r2SCAN run on RhPS (space group P213), at a temperature of 600 K finished: lattice thermal conductivity = 19 W/(m K), isotopically pure lattice thermal conductivity = 20 W/(m K), lattice thermal conductivity in 100 nm grains = 11 W/(m K), lattice thermal diffusivity = 7.5 mm²/s, isochoric heat capacity = 2.60 MJ/(m³ K), heat capacity weighted anharmonic linewidth percent of frequency = 0.62
r2SCAN+U run on NiV2O10P2 (space group P21/c), at a temperature of 300 K finished: lattice thermal conductivity = 6.0 W/(m K), isotopically pure lattice thermal conductivity = 6.0 W/(m K), lattice thermal conductivity in 100 nm grains = 4.0 W/(m K), lattice thermal diffusivity = 2.5 mm²/s, isochoric heat capacity = 2.42 MJ/(m³ K), heat capacity weighted anharmonic linewidth percent of frequency = 1.5
r2SCAN+rVV10 run on BaCaZnP2 (space group Cmc21), at 600 K finished: lattice thermal conductivity (a) = 2.1 W/(m K), lattice thermal conductivity (b) = 0.83 W/(m K), lattice thermal conductivity (c) = 1.1 W/(m K)
r2SCAN+rVV10 run on Mg2GeSe4 (space group I-42m), at a temperature of 600 K finished: lattice thermal conductivity (a) = 1.6 W/(m K), lattice thermal conductivity (b) = 1.6 W/(m K), lattice thermal conductivity (c) = 2.4 W/(m K)
r2SCAN run on monoclinic Ti3Bi4O12, at a temperature of 300 K finished: lattice thermal conductivity (a) = 0.89 W/(m K), lattice thermal conductivity (b) = 1.5 W/(m K), lattice thermal conductivity (c) = 1.6 W/(m K)
r2SCAN+U run on PtFeSbO6 (space group P-31c), at a temperature of 300 K finished: lattice thermal conductivity = 14 W/(m K), isotopically pure lattice thermal conductivity = 14 W/(m K), lattice thermal conductivity in 100 nm grains = 8.3 W/(m K), lattice thermal diffusivity = 5.0 mm²/s, isochoric heat capacity = 2.75 MJ/(m³ K), heat capacity weighted anharmonic linewidth percent of frequency = 0.80
r2SCAN run on La2Te4O11 (space group C2/c), at 600 K finished: lattice thermal conductivity (a) = 1.3 W/(m K), lattice thermal conductivity (b) = 0.98 W/(m K), lattice thermal conductivity (c) = 1.1 W/(m K)
r2SCAN run on Y3LaS6 (space group P21/m), at a temperature of 300 K finished: lattice thermal conductivity = 3.4 W/(m K), isotopically pure lattice thermal conductivity = 3.5 W/(m K), lattice thermal conductivity in 100 nm grains = 2.4 W/(m K), lattice thermal diffusivity = 2.2 mm²/s, isochoric heat capacity = 1.59 MJ/(m³ K), heat capacity weighted anharmonic linewidth percent of frequency = 1.5